DFT results

Q: What does r²SCAN give for yttrium copper oxide (YCu<sub>3</sub>O<sub>3</sub>) (#204)?
A: The volume is 13.2 Å3/atom.

Task: estimate the r²SCAN result for strontium zinc oxide (Sr<sub>4</sub>ZnO<sub>5</sub>) (#31).
Answer: volume 16.1 Å3/atom

Task: estimate the r²SCAN+rVV10 result for AgTlGe<sub>2</sub>As<sub>4</sub> (#82).
Answer: volume 25.0 Å3/atom

Task: estimate the r²SCAN result for cobalt nickel germanide (CoNi<sub>2</sub>Ge<sub>2</sub>) (#11).
Answer: volume 12.6 Å3/atom